{"formula": "clean Ru(0001) surface", "case": "RuO4 adsorbed on a full inhibitor layer of trimethoxy(propyl)silane (bound by Si(nPr)(OMe)3 → SiC6H15O3* + ½ H2; 1.9 per nm²), A = 1.57 nm² per cell", "xc": "r²SCAN+rVV10", "shortest distance from the molecule's O to the surface's Ru [Å]": 2.03, "height of the precursor's Ru above the undisturbed layer's top heavy atom [Å]": -2.5, "net Bader charge of the adsorbed molecule [e]": -2.15}